Calculations on TiNbRhH<sub>2</sub> (No. 129) with r²SCAN (remark: the magnetic order is undecided) yield a maximum atomic magnetic moment μ<sub>max</sub> of 0.18 μ_B, a magnetisation μ<sub>0M</sub> of 0.00 T, an absolute DOS spin polarization at E<sub>F</sub> of 0.0 % and an energetic preference for ferromagnetism over the lowest-lying alternative ordering of 0.0 meV per magnetic atom.

With r²SCAN, we obtain for KLaMo<sub>2</sub>O<sub>6</sub> (No. 225) a maximum atomic magnetic moment μ<sub>max</sub> of 0.71 μ_B, a magnetisation μ<sub>0M</sub> of 0.00 T, an absolute DOS spin polarization at E<sub>F</sub> of 0.0 % and an energetic preference for ferromagnetism over the lowest-lying alternative ordering of -58 meV per magnetic atom.

Measurements on NiF2 (P42/mnm) find an ordered moment of 2 μB (tetragonal, for Ni, 23 K). Calculations on rutile nickel fluoride (No. 136) with r2SCAN+U yield a maximum atomic magnetic moment μ<sub>max</sub> of 1.75 μ_B, a magnetisation μ<sub>0M</sub> of 0.00 T and an energetic preference for ferromagnetism over the lowest-lying alternative ordering of -20 meV per magnetic atom.

Calculations on ThPaPt<sub>2</sub> (No. 11) with r²SCAN (remark: the magnetic order is undecided) yield a maximum atomic magnetic moment μ<sub>max</sub> of 0.40 μ_B, a magnetisation μ<sub>0M</sub> of 0.00 T, an absolute DOS spin polarization at E<sub>F</sub> of 0.0 % and an energetic preference for ferromagnetism over the lowest-lying alternative ordering of -1.8 meV per magnetic atom.

Calculations on K<sub>2</sub>LiVF<sub>6</sub> (No. 225) with r2SCAN+U (remark: the magnetic order is undecided) yield a maximum atomic magnetic moment μ<sub>max</sub> of 1.54 μ_B, a magnetisation μ<sub>0M</sub> of 0.18 T and an energetic preference for ferromagnetism over the lowest-lying alternative ordering of 0.0 meV per magnetic atom.

Calculations on MnPd2H (I-4m2) with r²SCAN yield a maximum atomic magnetic moment μ<sub>max</sub> of 4.13 μ_B, a magnetisation μ<sub>0M</sub> of 0.00 T, an absolute DOS spin polarization at E<sub>F</sub> of 0.0 % and an energetic preference for ferromagnetism over the lowest-lying alternative ordering of -115.3 meV per magnetic atom.

With r2SCAN+rVV10, we obtain for BaAuGe (No. 194) (remark: the magnetic order is undecided) a maximum atomic magnetic moment μ<sub>max</sub> of 0.04 μ_B, a magnetisation μ<sub>0M</sub> of 0.02 T and an absolute DOS spin polarization at E<sub>F</sub> of 16 %.

With GGA-PBEsol, we obtain for Sc<sub>3</sub>MoAl<sub>3</sub>Ge<sub>2</sub> (No. 189) a maximum atomic magnetic moment μ<sub>max</sub> of 0.47 μ_B, a magnetisation μ<sub>0M</sub> of 0.00 T, an absolute DOS spin polarization at E<sub>F</sub> of 0.0 % and an energetic preference for ferromagnetism over the lowest-lying alternative ordering of -10 meV per magnetic atom.

Calculations on Tl5Hg2Rh2Pr (Amm2) with r2SCAN+rVV10 (remark: 4f moments left out; the magnetic order is undecided) yield a maximum atomic magnetic moment μ<sub>max</sub> of 0.23 μ_B, a magnetisation μ<sub>0M</sub> of 0.02 T, an absolute DOS spin polarization at E<sub>F</sub> of 0.0 % and an energetic preference for ferromagnetism over the lowest-lying alternative ordering of 0.1 meV per magnetic atom.

With r²SCAN, we obtain for WMnP2 (P-3m1) a maximum atomic magnetic moment μ<sub>max</sub> of 2.52 μ_B, a magnetisation μ<sub>0M</sub> of 0.00 T, an absolute DOS spin polarization at E<sub>F</sub> of 0.0 % and an energetic preference for ferromagnetism over the lowest-lying alternative ordering of -30 meV per magnetic atom.

With r²SCAN, we obtain for NaYCo2O4 (P4/mmm) a maximum atomic magnetic moment μ<sub>max</sub> of 0.91 μ_B, a magnetisation μ<sub>0M</sub> of 0.00 T and an energetic preference for ferromagnetism over the lowest-lying alternative ordering of -60 meV per magnetic atom.

With r2SCAN+U, we obtain for LiCo3O4 (C2/m) a maximum atomic magnetic moment μ<sub>max</sub> of 2.90 μ_B, a magnetisation μ<sub>0M</sub> of 0.00 T and an energetic preference for ferromagnetism over the lowest-lying alternative ordering of -14 meV per magnetic atom.

With r2SCAN+U, we obtain for lead nickelate (PbNiO<sub>3</sub>) (No. 161) a maximum atomic magnetic moment μ<sub>max</sub> of 1.67 μ_B, a magnetisation μ<sub>0M</sub> of 0.00 T and an energetic preference for ferromagnetism over the lowest-lying alternative ordering of -45 meV per magnetic atom.

When MnFeAs (P4/nmm) is measured, the ordered moment is 3.6 μB (for Mn, neutron diffraction). With GGA-PBE, we obtain for MnFeAs (No. 216) a maximum atomic magnetic moment μ<sub>max</sub> of 2.52 μ_B, a magnetisation μ<sub>0M</sub> of 0.56 T, an absolute DOS spin polarization at E<sub>F</sub> of 100 % and an energetic preference for ferromagnetism over the lowest-lying alternative ordering of 2 meV per magnetic atom.

Calculations on KSrSn (P63/mmc) with r2SCAN+rVV10 (remark: the magnetic order is undecided) yield a maximum atomic magnetic moment μ<sub>max</sub> of 0.26 μ_B, a magnetisation μ<sub>0M</sub> of 0.00 T, an absolute DOS spin polarization at E<sub>F</sub> of 0.0 % and an energetic preference for ferromagnetism over the lowest-lying alternative ordering of -2.5 meV per magnetic atom.

Calculations on LuOs<sub>3</sub>B (No. 221) with r²SCAN (remark: the magnetic order is undecided) yield a maximum atomic magnetic moment μ<sub>max</sub> of 0.11 μ_B, a magnetisation μ<sub>0M</sub> of 0.09 T, an absolute DOS spin polarization at E<sub>F</sub> of 27 % and an energetic preference for ferromagnetism over the lowest-lying alternative ordering of 0.6 meV per magnetic atom.

Calculations on TiTa<sub>2</sub> (No. 164) with r²SCAN yield a maximum atomic magnetic moment μ<sub>max</sub> of 0.43 μ_B, a magnetisation μ<sub>0M</sub> of 0.00 T, an absolute DOS spin polarization at E<sub>F</sub> of 0.0 % and an energetic preference for ferromagnetism over the lowest-lying alternative ordering of -8.8 meV per magnetic atom.

Calculations on CoBe (Pm-3m) with r²SCAN (remark: the magnetic order is undecided) yield a maximum atomic magnetic moment μ<sub>max</sub> of 0.51 μ_B, a magnetisation μ<sub>0M</sub> of 0.31 T, an absolute DOS spin polarization at E<sub>F</sub> of 64 % and an energetic preference for ferromagnetism over the lowest-lying alternative ordering of 3 meV per magnetic atom.

With r²SCAN, we obtain for AgPt3O6 (Cmmm) (remark: the magnetic order is undecided) a maximum atomic magnetic moment μ<sub>max</sub> of 0.23 μ_B, a magnetisation μ<sub>0M</sub> of 0.06 T, an absolute DOS spin polarization at E<sub>F</sub> of 36 % and an energetic preference for ferromagnetism over the lowest-lying alternative ordering of -1 meV per magnetic atom.

Calculations on Sr<sub>3</sub>InN (No. 221) with r²SCAN yield a maximum atomic magnetic moment μ<sub>max</sub> of 0.50 μ_B, a magnetisation μ<sub>0M</sub> of 0.00 T, an absolute DOS spin polarization at E<sub>F</sub> of 0.0 % and an energetic preference for ferromagnetism over the lowest-lying alternative ordering of -49.9 meV per magnetic atom.

With r²SCAN, we obtain for MnScCrSe4 (P2/m) (remark: the magnetic order is undecided) a maximum atomic magnetic moment μ<sub>max</sub> of 4.29 μ_B, a magnetisation μ<sub>0M</sub> of 0.62 T, an absolute DOS spin polarization at E<sub>F</sub> of 97 % and an energetic preference for ferromagnetism over the lowest-lying alternative ordering of 0.0 meV per magnetic atom.

Calculations on CeRuH<sub>3</sub> (No. 221) with r²SCAN yield a maximum atomic magnetic moment μ<sub>max</sub> of 0.99 μ_B, a magnetisation μ<sub>0M</sub> of 0.24 T, an absolute DOS spin polarization at E<sub>F</sub> of 41 % and an energetic preference for ferromagnetism over the lowest-lying alternative ordering of 8 meV per magnetic atom.

Calculations on RhPb<sub>2</sub> (No. 139) with r²SCAN yield a maximum atomic magnetic moment μ<sub>max</sub> of 0.40 μ_B, a magnetisation μ<sub>0M</sub> of 0.07 T, an absolute DOS spin polarization at E<sub>F</sub> of 6 % and an energetic preference for ferromagnetism over the lowest-lying alternative ordering of 6 meV per magnetic atom.

Calculations on CrRuP<sub>4</sub> (No. 10) with r²SCAN yield a maximum atomic magnetic moment μ<sub>max</sub> of 2.10 μ_B, a magnetisation μ<sub>0M</sub> of 0.00 T and an energetic preference for ferromagnetism over the lowest-lying alternative ordering of -168 meV per magnetic atom.